Computed values

formula	space group	system	method	remark	result
dissociative electron capture by SF to give S + F⁻ in the gas phase	-	-	PBE0-D3(BJ)//ωB97X-D3(BJ)	not checked against measurements	thermochemical threshold Eth(0 K) 0.41 eV
bare TiN(100)	-	reaction [CH3O]* + Ru(EtCp)(dmpd) → dmpd* + [CH3O]Ru(EtCp) (Ru(EtCp)(dmpd) = (2,4-dimethylpentadienyl)(ethylcyclopentadienyl)ruthenium) at a full inhibitor layer of trimethoxy(propyl)silane (bound by Si(nPr)(OMe)3 → SiC5H13O2* + CH3O*; 1.7 per nm²), 1.78 nm² cell	rev-vdW-DF2//r2SCAN+rVV10	not checked against measurements; from a constrained structure, not a true saddle; its electronic state is in doubt	Ea from the adsorbed state 5.31 eV
the reaction cyclo[CH2CH2CHCHCH2CHCHCH]* → cyclo[CH2CHCHCH2CHCHCHCH]* + H* on Cu(111)	-	-	rev-vdW-DF2	this method missed its lab check	activation energy from the adsorbed reactant 0.87 eV
dissociation of cyclo[CH(CH3)CH2CH2CH2CH2]* into cyclo[C(CH3)CH2CH2CH2CH2]* and H* on the Si-terminated PtSi(011) surface (axes b < a < c)	-	-	RPBE//rev-vdW-DF2	further bonds break past the saddle; the reactant is unbound in this method, so this means little	activation energy from the adsorbed reactant 1.00 eV
gas-phase dissociation TaO(OMe)⁺ → TaO + OCH3⁺ (rearranged)	-	-	ωB97M-V//ωB97X-D3(BJ)	not checked against measurements	D(0 K) 4.36 eV
amorphous SiO2 with 4.1 OH per nm²	-	O atom (in H3OSi; bonded to H and Si; accepting an H bond from O, donating an H bond to O) of the adsorbed product of the step O-SiH2I* + H2O → O-SiH2(OH)* + HI (earlier: SiH2I2 binds at O-H and loses I as HI), coverage 0.69 per nm²	PBEsol ΔSCF on r2SCAN+rVV10 geometries	not checked against measurements; one small patch, and a learned potential made the glass; the surface is metastable, as it has a lower form; the product may have lower forms	O 1s binding energy shift relative to O bonded to 2 H in gas-phase H2O -1.55 eV
surface step Ru(CH3)Cl3* + H* → RuCl3* + CH4* on the (0001) face of ruthenium	-	-	r2SCAN+rVV10//rev-vdW-DF2	this method puts whole depositions too far uphill	surface reaction energy ΔE, each adsorbate in its own cell 0.83 eV
ionizing electron–In(NCO)2 collision producing In(NCO) + NCO⁺ + 2e in the gas phase	-	-	r2SCAN-D4//ωB97X-D3(BJ)	not checked against measurements	thermochemical threshold Eth(0 K) 13.55 eV
pair of neutral Tc and Au atoms in vacuum	-	energy: CM frame, scattering: classical, potential: repulsive part, state: lowest found	scalar-relativistic PBE0	not checked against measurements	σm at 100 eV 5.18 Å²; σm at 300 eV 3.42 Å²; σm at 1000 eV 2.03 Å²; σm at 3000 eV 1.14 Å²
perovskite SrTiO3 with 1 La for Sr and 1 Al for Ti in 4 formula units	-	lowest arrangement found, (001) film clamped to the lattice of SrVO3, space group P2, pseudocubic axes a ≤ b	LDA	not checked against measurements; for one orientation of the dopants	a 3.776 Å; b lattice parameter 3.776 Å; unit-cell dimension c 3.883 Å; Vf.u. 55.38 Å^3; avg. ∠M–X–M (X = anion linking MX₆ octahedra) 170.4 °
α-Al2O3(0001) slab with a fluorinated surface holding 15.3 F per nm²	-	ligand transfer F* + HCl → Cl* + HF, which hands Cl to a top Al atom (originally bonded to 3 O and 3 F), A = 1.37 nm² per surface cell	r2SCAN+rVV10	this method missed its lab check on barriers; a lower path may exist	intrinsic activation energy (relative to the adsorbed reactant) 3.32 eV; TS energy relative to separated reactants 3.17 eV; reverse barrier from the adsorbed products 2.17 eV; overall activation barrier including product desorption (maximum energy increase from any state to a subsequent one) 3.32 eV
O interstitial in an amorphous In-Zn mixed oxide (In:Zn = 1:3 by moles of metal)	-	at a site where it relaxes in charge state 0 to a peroxide ion, with O–Zn bonds of 1.98, 2.04 and 2.42 Å on one O and 1.98 and 2.04 Å on the other	HSE06 (relaxed in HSE06)	a learned potential made the glass; not checked against measurements, and a related check on crystals missed; one site in one model	(-/0) thermodynamic transition level below the conduction band edge -0.18 eV; (2-/-) thermodynamic transition level below the conduction band edge 0.95 eV; (2-/0) thermodynamic transition level above the valence band edge 1.75 eV; acceptor ionization energy (-/0) 2.32 eV; (2-/-) thermodynamic transition level above the valence band edge 1.18 eV
TiSi2	Cmcm	Cl on Si's site, the 4c Si site whose nearest neighbor is Si at 2.51 Å	RPBE + defect scattering theory	not checked against measurements	Δρ0,avg/c in the dilute limit 45.3 μΩ cm per at.%
wurtzite AlN with Sb on 4.17% of the cation sites	-	stress-free, one quasi-random Al46Sb2N48 cell, single domain	r2SCAN+rVV10	not checked against measurements	elastic constant C11 384 GPa; elastic constant C12 137 GPa; elastic constant C13 103 GPa; elastic constant C33 365 GPa; elastic constant C44 104 GPa
cassiterite (tin dioxide)	-	Si-for-Sn substitution, charge +1, spin 1/2, about C2v symmetry, nucleus: Sn with 6 O at 2.05 to 2.12 Å, 3.64 Å from the atom with the most spin, mean of 2 alike	r2SCAN on HSE06 geometries	-	net unpaired spin inside the atomic Voronoi polyhedron -0.001 electrons
hydroxylated m-HfO2(-111) with terminal and bridging OH coverages of 2.3 and 2.3 nm⁻²	-	Mo atom (bonded to O and 4 Cl, and to O of the surface) of intact adsorbed MoOCl4, surface concentration Γ = 0.76 nm⁻²	r2SCAN on r2SCAN+rVV10 geometries	partly dissociated, with a bond stretched by over 18%; a bond of the surface opens	ground-state q_Bader(Mo) 2.51 e
gas-phase reaction HfI4 + Si(NH2)4 → Hf(NH2)I3 + SiI(NH2)3	-	second reactant: a molecular model of an amino group; surface modeled: silicon nitride	ωB97M-V//ωB97X-D3(BJ)	not checked against measurements; the pair has a much lower bound form, so the molecule may stay on the site instead	enthalpy change of the reaction at 298 K 34.0 kJ mol⁻¹; reaction Gibbs energy ΔrG at 100 °C and 1 bar 6.7 kJ mol⁻¹; reaction Gibbs energy ΔrG at 200 °C and 1 bar -1.1 kJ mol⁻¹; reaction Gibbs energy ΔrG at 300 °C and 1 bar -8.9 kJ mol⁻¹; reaction Gibbs energy ΔrG at 400 °C and 1 bar -16.8 kJ mol⁻¹
Y-Ta co-doped m-ZrO2 (P21/c), 6.25 cat% Y and 6.25 cat% Ta	-	Zr28Y2Ta2O64 SQS supercell, one configuration, matched to the polar phase's (001) plane at 0% biaxial strain, own lowest-energy orientation	HSE06 on r2SCAN+rVV10 geometries	not checked against measurements	calculated electronic band gap (counting any defect levels) 5.18 eV
substrate-free Hf0.5Zr0.5O2 film 6 cation layers thick, cut parallel to the (110) plane of the monoclinic P21/c crystal	-	Hf/Zr/Hf/Zr plane sequence, bare faces	r2SCAN+rVV10	not checked against measurements	⟨q_Bader⟩ of cations in cation layer 1 (surface layer = 1, average of both faces) 2.58 e; ⟨q_Bader⟩ of cations in cation layer 2 (surface layer = 1, average of both faces) 2.64 e; ⟨q_Bader⟩ of cations in cation layer 3 (surface layer = 1, average of both faces) 2.66 e
amorphous InGaZnO4 with a low mass density of 5.24 g cm⁻³	-	O atom (neighbours Ga at 1.88 Å (which has 4 O), Ga at 1.92 Å (5 O), In at 2.11 Å (4 O); 3.41 Å from the defect) at an O vacancy (charge 0; the missing O was bonded to 2 In and 2 Zn; nearest metals In at 1.8 Å, In at 2.2 Å, Zn at 2.5 Å and Zn at 2.6 Å)	HSE06 ΔSCF on r2SCAN geometries	not checked against measurements; a learned potential made the glass	O 1s core-level shift (CLS) from the mean O binding energy in the pristine film -0.16 eV
fluorinated (111) facet of bixbyite In2O3 carrying 3.4 F per square nanometre	-	reaction In* + 3 F* + 2 SiCl4(g) → In vacancy + InFCl2(g) + 2 SiFCl3(g) at a top In atom (originally bonded to 3 O and 3 F), A = 1.78 nm² per surface cell	HSE06-D3(BJ)//r2SCAN+rVV10	r2SCAN+rVV10 missed its lab check on which materials etch	overall reaction energy, normalized per atom removed 3.88 eV
P on Sb's site in free-standing monolayer antimonene (buckled honeycomb)	-	-	HSE06	such sites, shapes and spins missed their lab check	total magnetic moment (spin only) in charge state 0 0.0 μB; shortest P–Sb bond length, charge state 0 2.58 Å; net atomic charge of P from Bader analysis, charge state 0 -0.60 e
perovskite SrTiO3 with 2 Nb substituting for Ti and 1 Sr vacancy per 4 formula units	-	most favorable arrangement found, cell and ions relaxed, space group C2, referred to pseudo-cubic axes a ≤ b ≤ c	PBEsol on r2SCAN+rVV10 geometries	this method missed its lab check	electronic dielectric constant along a 6.06; ε∞ along b 5.94; electronic (ion-clamped) permittivity along c 5.80
Al(CH3)2Cl adsorbed on Al-terminated γ-TiAl(110) precovered with 8.8 Cl per nm²	-	lateral cell area: 1.37 nm²	optB88-vdW//rev-vdW-DF2	the same calculation in rev-vdW-DF2 missed its lab check on clean surfaces; the surface itself rearranges; the layer rearranges into a lower form than its reference; an adsorbed state may be short-lived; the search may have missed a lower arrangement of the layer; may include a further rebuilding of the surface; the layer is metastable	binding energy to the surface (negative if bound) -0.50 eV
the aqueous cleavage of the Si-N bond of Si(NH2)3-NHSiH3 (a cluster model of silicon nitride) by water (helped by HF)	-	3 further explicit waters, etchant at 1 mol/L, associative path	ωB97M-V/SMD//B3LYP-D4	this method missed its lab check	free energy of the pre-reaction complex with respect to the isolated reactants at 25 °C -3.9 kJ mol⁻¹; Gibbs energy of activation Δ‡G for TS1 measured from the isolated reactants (formation of the Si-O bond, 25 °C) 26.1 kJ mol⁻¹; ΔG of the first intermediate (adduct) vs. separated reactants at 25 °C 20.9 kJ mol⁻¹; G_rel of intermediate 2 (adduct, 25 °C, reference: reactants at infinite separation) -5.6 kJ mol⁻¹; TS3 free energy referenced to the free reactants (H transfer, 25 °C) 18.0 kJ mol⁻¹; Gibbs free energy of the third intermediate (adduct) relative to the separated reactants at 25 °C -24.5 kJ mol⁻¹
gaseous NbOF⁺	-	doublet, cation of: fluorooxoniobium	ωB97X-D3(BJ)	-	ZPVE 0.130 eV
amorphous In-Ga-Zn oxide (In:Ga:Zn = 1:3:6)	-	O atom (bonded to 1 Ga and 3 Zn at 1.90 to 2.10 Å), defect-free, quenched sample 4	HSE06 on r2SCAN geometries	such values missed their lab check; a learned potential made the glass	NQCC C_Q for ¹⁷O 3.10 MHz
Si-Si bond oxidation by H2O2 in water (silicon cluster model Si(OH)3-SiH3)	-	multi-step oxidation in 1 M etchant, no added explicit water molecules	DLPNO-CCSD(T)/CBS//B3LYP-D4 plus ωB97M-V/SMD solvation	this method missed its lab check	largest free energy barrier at 25 °C measured from the reactants or any preceding minimum 131.2 kJ mol⁻¹; per-bond log10 TST rate (rate in s⁻¹) for 1 M etchant at T = 25 °C -10.2
gas-phase reaction HCl + Si(OH)(OSiH3)3 → H2O + SiCl(OSiH3)3	-	second reactant: a molecular model of a lone silanol; surface modeled: silica	ωB97X-D3(BJ)	-	bond length r(H–Cl) (reactant 1, reacting bond) 1.28 Å; first-reactant Mayer bond order for the H–Cl bond that undergoes reaction 0.99; Si–O interatomic distance for the bond undergoing reaction in the second reactant 1.63 Å; BO_Mayer(Si–O) of the reacting bond in reactant 2 1.34; Hirshfeld charge of the reacting Si atom in the second reactant 0.61 e
tetragonal (P42/nmc) phase of ZrO2 doped with Y on 6.25% of cation sites, with 1.56% of the O sites vacant for charge compensation	-	Zr30Y2O63 SQS supercell, one configuration, matched to the polar phase's (111) plane at -1% biaxial strain, own lowest-energy orientation	HSE06 on r2SCAN+rVV10 geometries	the same calculation in r2SCAN+rVV10 missed its lab check	total energy relative to the ferroelectric orthorhombic (Pca2_1) film 2.1 meV per formula unit
TiO2:Sc,Sb (rutile, 4 Sc_Ti + 4 Sb_Ti in 8 f.u.)	-	lowest arrangement found, stress-free, space group Cmmm, the ideal rutile cell's axes a ≤ b	PBEsol on r2SCAN+rVV10 geometries	not checked against measurements	site-averaged aa component of the O Born effective charge tensor -2.17 e; average Born effective charge of O along the b axis -2.17 e; mean cc component of the Born effective charge tensor of O -2.51 e
gallium nitride (GaN)	-	interstitial H atom, spin-polarized, total moment 1 μB at charge state 0 and 0 μB at charge state -1	DD-r2SCAN	one charge is never the lowest (negative U); such values missed their lab check	relaxation energy in charge state 0, from the equilibrium geometry of charge state -1 0.92 eV; Huang–Rhys S of the final charge state 0 after a vertical transition at the geometry of charge state -1 23; effective harmonic phonon energy of the q = 0 potential energy curve in the 0/-1 configuration coordinate diagram 37 meV; relaxation energy in charge state -1, from the equilibrium geometry of charge state 0 1.12 eV; Huang–Rhys S of the final charge state -1 after a vertical transition at the geometry of charge state 0 24; effective harmonic phonon energy of the q = -1 potential energy curve in the 0/-1 configuration coordinate diagram 43 meV